Simulation summary

Crystal; Space group; System; Functional; Remark; Result
diffusion of the pair of substitutional S and a vacancy on Si sites along the coincidence interface of tetragonal MoSi2(110) with Ta-terminated WC-type TaN(0001); -; matched at 4:9 surface cells, rotated by 0.1°, TaN strained by 2.8% and 2.5%; DFT-PBEsol; "the same calculation in r2SCAN missed its lab check; an idealized interface"; "barrier height for diffusive migration along [1̄11] 2.66 eV; Ea for in-plane migration perpendicular to [1̄11] 2.80 eV; migration barrier along the easiest direction, referenced to bulk 1.54 eV; migration barrier in the easiest direction minus the bulk's, plus the segregation energy -0.39 eV"
CuAl₂; I4/mcm, tetragonal; La diffusion by exchange with a vacancy, Al-site substitutional–vacancy pair, vacancy also on the Al site; PBEsol on r²SCAN geometries; "not checked against measurements; an upper bound; activation energies built on it missed their lab check"; "activation energy for migration within the (110) plane 2.21 eV; upper bound on the migration barrier for three-dimensional diffusion 2.44 eV; highest transition-state energy among the impurity hops, referenced to the ground-state impurity–vacancy complex 1.73 eV"